We ran PBE on Li4Rh2PbGe (#122) and found that its D_calc is 7.17 g/cm3, its energy relative to competing phases is 79 meV/atom, its energy of cohesion is 3.48 eV per atom and its electronic density of states at the Fermi level N(E_F) is 0.45 per eV per atom.

When MgHfO3 (R-3) is calculated with r2SCAN, the D_calc is 7.27 g/cm3, the energy relative to competing phases is 56 meV/atom and the energy of cohesion is 6.73 eV per atom.